Calculated properties

compound & symmetry & system & theory & result \\
\hline
Li$_2$AgBiBr$_6$ & #146 & - & PBEsol+D3(BJ) & harmonic mean of the directional hole effective masses 1.506 m_e \\
K$_2$BaMo$_2$O$_8$ & #166 & uniaxial [1$\bar{1}$00] strain of +2%, laterally clamped & r2SCAN+D3(BJ)-ATM & ⟨ε$_∞$⟩ 2.902; long-wavelength refractive index n$_∞$ averaged over polarisation directions 1.704 \\